First-principles data

Q: What does ωB97X-D3(BJ) give for the transition state of the gas-phase ligand exchange Ni(CH2CHCH2)Cp + AlCl3 → Ni(CH2CHCH2)Cl + AlCpCl2 (step 1 of the 2-step singlet mechanism)?
A: The magnitude of the imaginary frequency is 96 cm-1 and the total Hirshfeld charge on the first reactant's atoms is 0.32 e.

Task: estimate the ωB97X-D3(BJ) result for the HfCl4 + H → HfCl3 + HCl abstraction transition state in the gas phase (on the doublet potential energy surface).
Answer: magnitude of the imaginary frequency 429 cm-1, Hf-H distance (additional bond between the two reactants) 2.48 Å, Hf-H Mayer bond order (additional bond between the two reactants) 0.16, total Hirshfeld charge on the first reactant's atoms -0.12 e and net spin population on the first reactant's atoms 0.93

Task: estimate the ωB97X-D3(BJ) result for the gas-phase transition state leading from CH3CH2SH + Si(OH)(OSiH3)3 to H2O + Si(OSiH3)3(SCH2CH3) (singlet path; second reactant: a molecular model of a lone silanol; surface modeled: silica).
Answer: magnitude of the imaginary frequency 693 cm-1 and total Hirshfeld charge on the first reactant's atoms 0.06 e

Task: estimate the ωB97X-D3(BJ) result for the oxidative addition (OA) saddle point of the gas-phase reaction IrCl(CO)3 + NH3 → IrH(NH2)Cl(CO)3 (via the spin-singlet route).
Answer: magnitude of the imaginary frequency 1428 cm-1 and total Hirshfeld charge on the first reactant's atoms 0.02 e

Task: estimate the ωB97X-D3(BJ) result for the TS of the protolysis SiCl(CH3)3(g) + N2H4(g) → SiCl(CH3)2(NHNH2)(g) + CH4(g) (via the spin-singlet route).
Answer: magnitude of the imaginary frequency 1256 cm-1, Si-H distance (additional bond between the two reactants) 1.80 Å, Si-H Mayer bond order (additional bond between the two reactants) 0.18 and total Hirshfeld charge on the first reactant's atoms -0.03 e

Q: What does ωB97X-V give for the MoOCl4 + SiH4 → MoO(SiH3)Cl3 + HCl silylation transition state in the gas phase (via the spin-singlet route)?
A: The magnitude of the imaginary frequency is 816 cm-1, the Mo-H distance (additional bond between the two reactants) is 1.94 Å, the Mo-H Mayer bond order (additional bond between the two reactants) is 0.25 and the total Hirshfeld charge on the first reactant's atoms is -0.10 e.

Q: What does ωB97X-D3(BJ) give for the TS of the protolysis SiCl4(g) + H2O(g) → SiCl3OH(g) + HCl(g) (via the spin-singlet route)?
A: The magnitude of the imaginary frequency is 490 cm-1 and the total Hirshfeld charge on the first reactant's atoms is -0.22 e.

Q: What does ωB97X-D3(BJ) give for the transition state of the gas-phase silylation MoBr4 + SiH4 → Mo(SiH3)Br3 + HBr (triplet path)?
A: The magnitude of the imaginary frequency is 494 cm-1, the Mo-H distance (additional bond between the two reactants) is 1.89 Å, the Mo-H Mayer bond order (additional bond between the two reactants) is 0.26, the total Hirshfeld charge on the first reactant's atoms is -0.06 e and the net spin population on the first reactant's atoms is 1.98.

Q: What does ωB97X-D3(BJ) give for the transition state for the insertion reaction SiH2I2 + SiCl2 → SiHCl2SiHI2 in the gas phase (via the spin-singlet route)?
A: The magnitude of the imaginary frequency is 276 cm-1 and the total Hirshfeld charge on the first reactant's atoms is -0.01 e.

Q: What does ωB97X-D3(BJ) give for the oxidative addition (OA) saddle point of the gas-phase reaction Ir(CH2CHCH2)(CO)2 + Si2H6 → Ir(CH2CHCH2)(SiH3)2(CO)2 (via the spin-singlet route)?
A: The magnitude of the imaginary frequency is 165 cm-1 and the total Hirshfeld charge on the first reactant's atoms is 0.09 e.

Task: estimate the ωB97X-D3(BJ) result for the transition state of the gas-phase protolysis SiCl4 + CH3CH(CH3)OH → SiCl3OCH(CH3)2 + HCl (singlet path).
Answer: magnitude of the imaginary frequency 263 cm-1 and total Hirshfeld charge on the first reactant's atoms -0.26 e

Task: estimate the ωB97X-D3(BJ) result for the transition state of the gas-phase reaction Ru(EtCp)(dmpd) + Si(OH)4 → Ru(OSi(OH)3)(EtCp) + Hdmpd (singlet path; second reactant: a molecular model of a silanol, in a model with no Si-H; surface modeled: silica; Hdmpd: 2,4-dimethyl-1,3-pentadiene, dmpd: 2,4-dimethylpentadienyl).
Answer: magnitude of the imaginary frequency 1396 cm-1 and total Hirshfeld charge on the first reactant's atoms 0.19 e

Task: estimate the ωB97X-D3(BJ) result for the transition state of the gas-phase reaction WCl5 + Si(OH)(NH2)3 → W(OSi(NH2)3)Cl4 + HCl (doublet path; second reactant: a molecular model of a silanol on nitride; surface modeled: silicon nitride).
Answer: magnitude of the imaginary frequency 979 cm-1, total Hirshfeld charge on the first reactant's atoms -0.14 e and net spin population on the first reactant's atoms 1.00

Q: What does ωB97X-D3(BJ) give for the TS of the protolysis SiH2I2(g) + HCOOH(g) → SiHI2OCHO(g) + H2(g) (via the spin-singlet route)?
A: The magnitude of the imaginary frequency is 1070 cm-1, the Si-H distance (additional bond between the two reactants) is 2.26 Å, the Si-H Mayer bond order (additional bond between the two reactants) is 0.13 and the total Hirshfeld charge on the first reactant's atoms is -0.15 e.

Task: estimate the ωB97X-D3(BJ) result for the transition state for gas-phase ligand exchange between SiF4 and SiH3N(CH3)2 to give SiF3N(CH3)2 and SiH3F (via the spin-singlet route).
Answer: magnitude of the imaginary frequency 221 cm-1 and total Hirshfeld charge on the first reactant's atoms -0.18 e

Q: What does ωB97X-D3(BJ) give for the TS of the protolysis In(CH3)3(g) + HI(g) → In(CH3)2I(g) + CH4(g) (via the spin-singlet route)?
A: The magnitude of the imaginary frequency is 634 cm-1 and the total Hirshfeld charge on the first reactant's atoms is 0.01 e.

Task: estimate the ωB97X-D3(BJ) result for the Ti(CH3)Cl3 + SiH4 → Ti(SiH3)(CH3)Cl2 + HCl silylation transition state in the gas phase (via the spin-singlet route).
Answer: magnitude of the imaginary frequency 369 cm-1, Ti-H distance (additional bond between the two reactants) 2.08 Å, Ti-H Mayer bond order (additional bond between the two reactants) 0.14, C-Si distance (additional bond between the two reactants) 2.69 Å, C-Si Mayer bond order (additional bond between the two reactants) 0.12 and total Hirshfeld charge on the first reactant's atoms -0.05 e

Task: estimate the ωB97X-D3(BJ) result for the TS of the addition channel leading to OsO3(NH2)(OH) in the gas-phase reaction of OsO4 with NH3 (via the spin-singlet route).
Answer: magnitude of the imaginary frequency 1056 cm-1 and total Hirshfeld charge on the first reactant's atoms -0.06 e

Q: What does ωB97X-D3(BJ) give for the gas-phase transition state leading from SiCl3(CH2CH2CH3) + SiH3OH to SiCl2(OSiH3)(CH2CH2CH3) + HCl (singlet path; second reactant: a molecular model of a lone silanol, in its smallest model; surface modeled: silica)?
A: The magnitude of the imaginary frequency is 203 cm-1 and the total Hirshfeld charge on the first reactant's atoms is -0.18 e.

Q: What does ωB97X-D3(BJ) give for the transition state for the insertion reaction RhCl(CO)2 + SiF2 → Rh(SiClF2)(CO)2 in the gas phase (step 2 of the 2-step singlet mechanism)?
A: The magnitude of the imaginary frequency is 109 cm-1, the C-Si distance (additional bond between the two reactants) is 2.71 Å, the C-Si Mayer bond order (additional bond between the two reactants) is 0.17 and the total Hirshfeld charge on the first reactant's atoms is 0.01 e.

Task: estimate the ωB97X-D3(BJ) result for the first-order saddle point on the gas-phase reaction path from HfCl4 + SiF(OH)(OSiH3)2 to Hf(OSiF(OSiH3)2)Cl3 + HCl (singlet path; second reactant: a molecular model of a silanol beside a fluoride; surface modeled: silica) (remark: another of the model's groups binds in the highest saddle, which may lie too low).
Answer: magnitude of the imaginary frequency 550 cm-1, Hf-O distance (additional bond between the two reactants) 2.36 Å, Hf-O Mayer bond order (additional bond between the two reactants) 0.27 and total Hirshfeld charge on the first reactant's atoms 0.01 e

Q: What does ωB97X-D3(BJ) give for the transition state of the gas-phase reaction Mo(cyclo[CH2CHCHCHCHCHCH])(CO)2 + SiH3OH → MoH(cyclo[CH2CHCHCHCHCHCH])(OSiH3)(CO)2 (singlet path; second reactant: a molecular model of a lone silanol, in its smallest model; surface modeled: silica)?
A: The magnitude of the imaginary frequency is 1116 cm-1, the C-H distance (additional bond between the two reactants) is 1.81 Å, the C-H Mayer bond order (additional bond between the two reactants) is 0.12 and the total Hirshfeld charge on the first reactant's atoms is 0.27 e.

Task: estimate the ωB97X-D3(BJ) result for the transition state of the gas-phase abstraction reaction between Al(CH3)2Cl and OH to give Al(CH2)(CH3)Cl and H2O (on the doublet potential energy surface).
Answer: magnitude of the imaginary frequency 1271 cm-1, Al-O distance (additional bond between the two reactants) 1.86 Å, Al-O Mayer bond order (additional bond between the two reactants) 0.71, total Hirshfeld charge on the first reactant's atoms 0.09 e and net spin population on the first reactant's atoms 0.94

Q: What does ωB97X-D3(BJ) give for the transition state of the gas-phase addition RuO4 + HCHO → RuO2(HCOO)(OH) (singlet path) (remark: spin-contaminated)?
A: The magnitude of the imaginary frequency is 1118 cm-1, the total Hirshfeld charge on the first reactant's atoms is -0.16 e and the magnitude of the net spin population on the first reactant's atoms is 0.37.

Q: What does ωB97X-D3(BJ) give for the transition state of the gas-phase abstraction Ru(dmbd)(CO)3 + NH2 → Ru(CH3C(CH2)C(CH2)CH2)(CO)3 + NH3 (doublet path; dmbd: 2,3-dimethylbutadiene)?
A: The magnitude of the imaginary frequency is 1826 cm-1, the total Hirshfeld charge on the first reactant's atoms is 0.05 e and the net spin population on the first reactant's atoms is 0.45.

Task: estimate the ωB97X-D3(BJ) result for the SiF4 + Si2H6 → SiH3SiF3 + SiH3F silylation transition state in the gas phase (via the spin-singlet route).
Answer: magnitude of the imaginary frequency 262 cm-1, Si-Si distance (additional bond between the two reactants) 2.69 Å, Si-Si Mayer bond order (additional bond between the two reactants) 0.28 and total Hirshfeld charge on the first reactant's atoms -0.21 e

Q: What does ωB97X-D3(BJ) give for the transition state of the gas-phase reaction Hf(N(CH3)2)4 + SiH3NHSiH3 → Hf(N(SiH3)2)(N(CH3)2)3 + HN(CH3)2 (singlet path; second reactant: a molecular model of an imide bridge; surface modeled: silicon nitride)?
A: The magnitude of the imaginary frequency is 1007 cm-1 and the total Hirshfeld charge on the first reactant's atoms is 0.11 e.

Task: estimate the ωB97X-D3(BJ) result for the transition state of the gas-phase ligand exchange Pt(MeCp)(CH3)3 + Zn(C2H5)2 → Pt(C2H5)(MeCp)(CH3)2 + Zn(C2H5)(CH3) (via the spin-singlet route).
Answer: magnitude of the imaginary frequency 143 cm-1, Pt-Zn distance (additional bond between the two reactants) 2.69 Å, Pt-Zn Mayer bond order (additional bond between the two reactants) 0.13 and total Hirshfeld charge on the first reactant's atoms 0.10 e

Task: estimate the ωB97X-D3(BJ) result for the transition state of the gas-phase abstraction Ru(C2H5)Cp(CO)2 + H → Ru(C2H4)Cp(CO)2 + H2 (doublet path).
Answer: magnitude of the imaginary frequency 1440 cm-1, total Hirshfeld charge on the first reactant's atoms 0.06 e and net spin population on the first reactant's atoms 0.55

Q: What does ωB97X-D3(BJ) give for the transition state of the gas-phase abstraction Co(tmeda)Cl2 + CH3 → Co(CH3N(CH3)CH2CHN(CH3)CH3)Cl2 + CH4 (triplet path; tmeda: tetramethylethylenediamine) (remark: spin-contaminated)?
A: The magnitude of the imaginary frequency is 1757 cm-1, the total Hirshfeld charge on the first reactant's atoms is 0.01 e and the net spin population on the first reactant's atoms is 2.52.

Task: estimate the ωB97X-D3(BJ) result for the transition state of the gas-phase reaction Hf(CH3O)3Cp + Si(OH)2(OSiH3)2 → Hf(OSi(OH)(OSiH3)2)(CH3O)2Cp + CH3OH (singlet path; second reactant: a molecular model of a geminal silanol; surface modeled: silica).
Answer: magnitude of the imaginary frequency 690 cm-1 and total Hirshfeld charge on the first reactant's atoms 0.11 e

Task: estimate the ωB97X-D3(BJ) result for the WO2Cl2 + Si2H6 → WO2(SiH3)Cl + SiH3Cl silylation transition state in the gas phase (via the spin-singlet route).
Answer: magnitude of the imaginary frequency 269 cm-1 and total Hirshfeld charge on the first reactant's atoms -0.29 e